Q: What does r2SCAN give for a Zr substitutional on Hf in ferroelectric orthorhombic HfO2 (total magnetization (μB): 0 for q = 0, 1 for q = -1) (remark: such values missed their lab check)?
A: The reorganisation energy λ for q = 0, starting at the q = -1 equilibrium geometry is 0.89 eV, the HR factor, q = 0, starting at the q = -1 geometry is 20, the effective phonon energy at charge 0, 0/-1 configuration coordinate is 36 meV, the effective phonon energy at charge -1, 0/-1 configuration coordinate is 29 meV and the emission FWHM at 0 K for hole capture in charge state -1 is 0.53 eV.

Task: estimate the r2SCAN result for an interstitial Ta atom in alpha-Al2O3 (total magnetization (μB): 1 for q = +4, 0 for q = +3) (remark: the same atoms are lower as another defect; an unsure charge correction; such values missed their lab check).
Answer: reorganisation energy λ for q = +4, starting at the q = +3 equilibrium geometry 1.36 eV and reorganisation energy λ for q = +3, starting at the q = +4 equilibrium geometry 2.41 eV

Task: estimate the r2SCAN result for an O monovacancy paired with a Mg substitutional on Si in low quartz (SiO2) (spin-polarized, total moment 0 μB at charge state 0 and 1 μB at charge state -1, not the lowest-energy structure but a metastable one at charge state -1) (remark: such values missed their lab check).
Answer: reorganisation energy λ for q = 0, starting at the q = -1 equilibrium geometry 2.81 eV

Q: What does DD-r²SCAN give for an As self-interstitial in zinc blende GaAs (F-43m, No. 216) (spin-polarized, total moment 0 μB at charge state +1 and 1 μB at charge state 0, not the lowest-energy structure but a metastable one at charge state +1) (remark: such values missed their lab check)?
A: The reorganisation energy λ for q = +1, starting at the q = 0 equilibrium geometry is 0.18 eV, the HR factor, q = +1, starting at the q = 0 geometry is 18, the effective phonon energy at charge +1, +1/0 configuration coordinate is 10 meV, the reorganisation energy λ for q = 0, starting at the q = +1 equilibrium geometry is 0.17 eV, the HR factor, q = 0, starting at the q = +1 geometry is 16 and the effective phonon energy at charge 0, +1/0 configuration coordinate is 10 meV.

Q: What does HISS give for an interstitial H atom paired with a C substitutional on O in β-Ga2O3 (C2/m, No. 12) (oxygen site having 3 gallium neighbours, mean distance 1.91 Å, excess of spin-up over spin-down worth 0 μB at charge +3 and 1 μB at charge +2, charge +3 relaxed to a metastable form) (remark: it has rearranged away from the named sites; one charge is never the lowest (negative U); such values missed their lab check)?
A: The reorganisation energy λ for q = +3, starting at the q = +2 equilibrium geometry is 1.77 eV, the HR factor, q = +3, starting at the q = +2 geometry is 48, the effective phonon energy at charge +3, +3/+2 configuration coordinate is 33 meV, the reorganisation energy λ for q = +2, starting at the q = +3 equilibrium geometry is 1.58 eV, the HR factor, q = +2, starting at the q = +3 geometry is 46 and the effective phonon energy at charge +2, +3/+2 configuration coordinate is 31 meV.

Q: What does HISS give for a N monovacancy paired with a Mn substitutional on Ga in wurtzite GaN (P63mc, No. 186) (total magnetization (μB): 4 for q = +3, 3 for q = +2) (remark: a lower electronic state was found; such values missed their lab check)?
A: The reorganisation energy λ for q = +3, starting at the q = +2 equilibrium geometry is 0.87 eV, the HR factor, q = +3, starting at the q = +2 geometry is 36, the effective phonon energy at charge +3, +3/+2 configuration coordinate is 21 meV, the reorganisation energy λ for q = +2, starting at the q = +3 equilibrium geometry is 0.85 eV, the HR factor, q = +2, starting at the q = +3 geometry is 33 and the effective phonon energy at charge +2, +3/+2 configuration coordinate is 22 meV.

Q: What does HISS give for an Y substitutional on Sn in rutile SnO2 (total magnetization (μB): 1 for q = 0, 0 for q = -1) (remark: from an extrapolated curve; such values missed their lab check)?
A: The reorganisation energy λ for q = 0, starting at the q = -1 equilibrium geometry is 1.36 eV and the HR factor, q = 0, starting at the q = -1 geometry is 44.

Q: What does HISS give for a N substitutional on O in rhombohedral perovskite LaAlO3 (spin-polarized, total moment 0 μB at charge state +3 and 1 μB at charge state +2, not the lowest-energy structure but a metastable one at charge state +2) (remark: it has rearranged away from the named sites; one charge is never the lowest (negative U); from an extrapolated curve; such values missed their lab check)?
A: The reorganisation energy λ for q = +2, starting at the q = +3 equilibrium geometry is 1.37 eV and the HR factor, q = +2, starting at the q = +3 geometry is 39.

Task: estimate the HISS result for a Ti monovacancy in rutile (TiO2) (spin-polarized, total moment 0 μB at charge state -2 and 1 μB at charge state -3, not the lowest-energy structure but a metastable one at charge state -3) (remark: one charge is never the lowest (negative U); depends on the cell's size; from an extrapolated curve; such values missed their lab check).
Answer: reorganisation energy λ for q = -3, starting at the q = -2 equilibrium geometry 1.09 eV and HR factor, q = -3, starting at the q = -2 geometry 16

Task: estimate the DD-r²SCAN result for interstitial O next to interstitial O in beta-Si3N4 (P63/m) (net spin 1 μB at charge -1 and 0 μB at charge -2) (remark: such values missed their lab check).
Answer: reorganisation energy λ for q = -1, starting at the q = -2 equilibrium geometry 1.68 eV, HR factor, q = -1, starting at the q = -2 geometry 39, effective phonon energy at charge -1, -1/-2 configuration coordinate 39 meV, reorganisation energy λ for q = -2, starting at the q = -1 equilibrium geometry 1.57 eV, HR factor, q = -2, starting at the q = -1 geometry 34 and effective phonon energy at charge -2, -1/-2 configuration coordinate 42 meV

Task: estimate the HSE06 result for an In monovacancy paired with a Ga substitutional on In in bixbyite In2O3 (Ia-3, No. 206) (first In site 6-coordinate by O, mean 2.19 Å, second In site 6-coordinate by O, mean 2.19 Å, spin-only moments 1 μB (charge 0) and 0 μB (charge -1)) (remark: a lower electronic state was found; such values missed their lab check).
Answer: reorganisation energy λ for q = 0, starting at the q = -1 equilibrium geometry 1.40 eV, HR factor, q = 0, starting at the q = -1 geometry 41, effective phonon energy at charge 0, 0/-1 configuration coordinate 31 meV, reorganisation energy λ for q = -1, starting at the q = 0 equilibrium geometry 1.44 eV, HR factor, q = -1, starting at the q = 0 geometry 43 and effective phonon energy at charge -1, 0/-1 configuration coordinate 31 meV

Task: estimate the HISS result for a substitutional Sn dopant paired with a substitutional Se dopant in Si-I (total magnetization (μB): 0 for q = +2, 1 for q = +1) (remark: such values missed their lab check).
Answer: reorganisation energy λ for q = +2, starting at the q = +1 equilibrium geometry 0.04 eV, HR factor, q = +2, starting at the q = +1 geometry 1.5, effective phonon energy at charge +2, +2/+1 configuration coordinate 25 meV, reorganisation energy λ for q = +1, starting at the q = +2 equilibrium geometry 0.03 eV, HR factor, q = +1, starting at the q = +2 geometry 1.4 and effective phonon energy at charge +1, +2/+1 configuration coordinate 24 meV

Task: estimate the r2SCAN result for P on S's site in zinc-blende ZnS (F-43m) (net spin 0 μB at charge +3 and 1 μB at charge +2) (remark: it has rearranged away from the named sites; one charge is never the lowest (negative U); one charge would lose its carrier to a band; such values missed their lab check).
Answer: reorganisation energy λ for q = +2, starting at the q = +3 equilibrium geometry 2.29 eV

Task: estimate the HISS result for In on C's site in C (Fd-3m) (net spin 1 μB at charge 0 and 0 μB at charge -1) (remark: such values missed their lab check).
Answer: reorganisation energy λ for q = 0, starting at the q = -1 equilibrium geometry 0.20 eV, HR factor, q = 0, starting at the q = -1 geometry 2.4, effective phonon energy at charge 0, 0/-1 configuration coordinate 83 meV, reorganisation energy λ for q = -1, starting at the q = 0 equilibrium geometry 0.22 eV, HR factor, q = -1, starting at the q = 0 geometry 2.4 and effective phonon energy at charge -1, 0/-1 configuration coordinate 90 meV

Q: What does DD-r²SCAN give for a C monovacancy paired with a P substitutional on C in 4H-SiC (C_k–C_k site pair, M(q = +3) = 0 μ_B, M(q = +2) = 1 μ_B) (remark: the pair isn't bound at some charges; such values missed their lab check)?
A: The reorganisation energy λ for q = +3, starting at the q = +2 equilibrium geometry is 0.58 eV, the HR factor, q = +3, starting at the q = +2 geometry is 13, the effective phonon energy at charge +3, +3/+2 configuration coordinate is 39 meV, the reorganisation energy λ for q = +2, starting at the q = +3 equilibrium geometry is 0.57 eV, the HR factor, q = +2, starting at the q = +3 geometry is 13 and the effective phonon energy at charge +2, +3/+2 configuration coordinate is 40 meV.

Task: estimate the r2SCAN result for an interstitial F atom paired with a Hf substitutional on In in InGaZnO4 (P2/m, No. 10) (cation-ordered structure, In site coordinated by 6 O, average distance 2.19 Å, total magnetic moment 1 μB for q = +1 and 0 μB for q = 0, metastable configuration for q = 0) (remark: from an extrapolated curve; such values missed their lab check).
Answer: reorganisation energy λ for q = +1, starting at the q = 0 equilibrium geometry 1.18 eV and HR factor, q = +1, starting at the q = 0 geometry 40

Task: estimate the DD-r²SCAN result for a Cu substitutional on B in c-BN (spin-polarized, total moment 2 μB at charge state 0 and 1 μB at charge state -1, not the lowest-energy structure but a metastable one at charge state 0) (remark: such values missed their lab check).
Answer: reorganisation energy λ for q = 0, starting at the q = -1 equilibrium geometry 0.40 eV, HR factor, q = 0, starting at the q = -1 geometry 4.8, effective phonon energy at charge 0, 0/-1 configuration coordinate 64 meV, reorganisation energy λ for q = -1, starting at the q = 0 equilibrium geometry 0.45 eV, HR factor, q = -1, starting at the q = 0 geometry 5.4 and effective phonon energy at charge -1, 0/-1 configuration coordinate 67 meV

Q: What does HSE06 give for an O substitutional on F in fluorite CaF2 (total magnetization (μB): 1 for q = +2, 0 for q = +1) (remark: from an extrapolated curve; such values missed their lab check)?
A: The reorganisation energy λ for q = +2, starting at the q = +1 equilibrium geometry is 1.92 eV and the HR factor, q = +2, starting at the q = +1 geometry is 55.

Q: What does r2SCAN give for Cu on La's site in hexagonal La2O3 (P-3m1) (net spin 1 μB at charge -1 and 0 μB at charge -2) (remark: it has rearranged away from the named sites; such values missed their lab check)?
A: The reorganisation energy λ for q = -1, starting at the q = -2 equilibrium geometry is 1.44 eV and the reorganisation energy λ for q = -2, starting at the q = -1 equilibrium geometry is 1.83 eV.

Task: estimate the DD-RSH-CAM result for a Re substitutional on Ga in zinc blende GaSb (F-43m, No. 216) (remark: an unsure finite-size correction; unreliable, as a larger cell changes the relaxation energy greatly).
Answer: relaxation energy for hole capture in charge state -1 0.22 eV and mean phonon energy of the q → q + 1 hole-capture transition with q = -1 16 meV

Task: estimate the HSE06 result for an Al monovacancy paired with a C substitutional on N in w-AlN (spin-polarized, total moment 1 μB at charge state +1 and 0 μB at charge state 0, not the lowest-energy structure but a metastable one at charge state +1) (remark: it has rearranged away from the named sites; one charge is never the lowest (negative U); the same atoms are lower as another defect; such values missed their lab check).
Answer: reorganisation energy λ for q = +1, starting at the q = 0 equilibrium geometry 0.80 eV, HR factor, q = +1, starting at the q = 0 geometry 16, effective phonon energy at charge +1, +1/0 configuration coordinate 43 meV, reorganisation energy λ for q = 0, starting at the q = +1 equilibrium geometry 0.99 eV, HR factor, q = 0, starting at the q = +1 geometry 18 and effective phonon energy at charge 0, +1/0 configuration coordinate 49 meV

Q: What does DD-r²SCAN give for P on O's site in wurtzite ZnO (P63mc) (net spin 1 μB at charge 0 and 0 μB at charge -1) (remark: such values missed their lab check)?
A: The reorganisation energy λ for q = 0, starting at the q = -1 equilibrium geometry is 0.65 eV, the HR factor, q = 0, starting at the q = -1 geometry is 21, the effective phonon energy at charge 0, 0/-1 configuration coordinate is 24 meV, the reorganisation energy λ for q = -1, starting at the q = 0 equilibrium geometry is 0.67 eV, the HR factor, q = -1, starting at the q = 0 geometry is 22 and the effective phonon energy at charge -1, 0/-1 configuration coordinate is 25 meV.

Task: estimate the HISS result for interstitial O in MgO (Fm-3m) (net spin 1 μB at charge -1 and 0 μB at charge -2) (remark: one charge is never the lowest (negative U); such values missed their lab check).
Answer: reorganisation energy λ for q = -1, starting at the q = -2 equilibrium geometry 2.61 eV and reorganisation energy λ for q = -2, starting at the q = -1 equilibrium geometry 2.96 eV

Task: estimate the r²SCAN with HSE06 band edges result for Sr on B's site in cubic BAs (F-43m) (remark: unreliable, as a larger cell changes the relaxation energy greatly; this method missed its lab check on levels).
Answer: relaxation energy for hole capture in charge state -1 0.16 eV and mean phonon energy of the q → q + 1 hole-capture transition with q = -1 37 meV

Q: What does DD-RSH-CAM give for a substitutional Ag dopant in diamond-cubic Ge (Fd-3m, No. 227) (remark: an unsure finite-size correction; unreliable, as a larger cell changes the relaxation energy greatly; this method missed its lab check on levels)?
A: The structural relaxation energy after a defect of charge 0 captures an electron is 0.13 eV.

Q: What does HSE06 give for Mn on Ge's site in rutile GeO2 (P42/mnm) (net spin 3 μB at charge 0 and 4 μB at charge -1) (remark: a lower electronic state was found; such values missed their lab check)?
A: The reorganisation energy λ for q = 0, starting at the q = -1 equilibrium geometry is 1.11 eV, the HR factor, q = 0, starting at the q = -1 geometry is 16, the effective phonon energy at charge 0, 0/-1 configuration coordinate is 66 meV, the reorganisation energy λ for q = -1, starting at the q = 0 equilibrium geometry is 1.19 eV, the HR factor, q = -1, starting at the q = 0 geometry is 17 and the effective phonon energy at charge -1, 0/-1 configuration coordinate is 66 meV.

Q: What does r²SCAN+rVV10 with HSE06 band edges give for an O substitutional on S in ordered GeSe0.25S0.75 (P-1, No. 2) (chemically ordered alloy, 2i site, 3 Ge neighbors, mean bond length 2.43 Å) (remark: unreliable, as a larger cell changes the relaxation energy greatly)?
A: The relaxation energy for hole capture in charge state -2 is 0.41 eV and the mean phonon energy of the q → q + 1 hole-capture transition with q = -2 is 18 meV.

Q: What does HSE06 give for a Si substitutional on Hf in ordered Hf0.5Zr0.5O2 (Pc, No. 7) (total magnetization (μB): 1 for q = -1, 0 for q = -2) (remark: such values missed their lab check)?
A: The reorganisation energy λ for q = -1, starting at the q = -2 equilibrium geometry is 1.34 eV, the HR factor, q = -1, starting at the q = -2 geometry is 29, the effective phonon energy at charge -1, -1/-2 configuration coordinate is 42 meV, the reorganisation energy λ for q = -2, starting at the q = -1 equilibrium geometry is 1.01 eV, the HR factor, q = -2, starting at the q = -1 geometry is 23 and the effective phonon energy at charge -2, -1/-2 configuration coordinate is 37 meV.

Task: estimate the r2SCAN result for interstitial H in cubic Sc2O3 (Ia-3) (net spin 1 μB at charge 0 and 0 μB at charge -1) (remark: one charge is never the lowest (negative U); such values missed their lab check).
Answer: reorganisation energy λ for q = 0, starting at the q = -1 equilibrium geometry 1.23 eV, HR factor, q = 0, starting at the q = -1 geometry 27, effective phonon energy at charge 0, 0/-1 configuration coordinate 40 meV, reorganisation energy λ for q = -1, starting at the q = 0 equilibrium geometry 1.48 eV, HR factor, q = -1, starting at the q = 0 geometry 30 and effective phonon energy at charge -1, 0/-1 configuration coordinate 44 meV

Task: estimate the HISS result for an As substitutional on Ga in zinc blende GaP (F-43m, No. 216) (total magnetization (μB): 0 for q = +2, 1 for q = +1) (remark: the same atoms are lower as another defect; such values missed their lab check).
Answer: reorganisation energy λ for q = +2, starting at the q = +1 equilibrium geometry 0.27 eV, HR factor, q = +2, starting at the q = +1 geometry 8.2, effective phonon energy at charge +2, +2/+1 configuration coordinate 32 meV, reorganisation energy λ for q = +1, starting at the q = +2 equilibrium geometry 0.27 eV, HR factor, q = +1, starting at the q = +2 geometry 8.7 and effective phonon energy at charge +1, +2/+1 configuration coordinate 31 meV

Task: estimate the HISS result for an In-on-P antisite defect in zinc blende InP (F-43m, No. 216) (total magnetization (μB): 1 for q = -1, 0 for q = -2) (remark: such values missed their lab check).
Answer: reorganisation energy λ for q = -1, starting at the q = -2 equilibrium geometry 0.26 eV, HR factor, q = -1, starting at the q = -2 geometry 16, effective phonon energy at charge -1, -1/-2 configuration coordinate 15 meV, reorganisation energy λ for q = -2, starting at the q = -1 equilibrium geometry 0.29 eV, HR factor, q = -2, starting at the q = -1 geometry 16 and effective phonon energy at charge -2, -1/-2 configuration coordinate 17 meV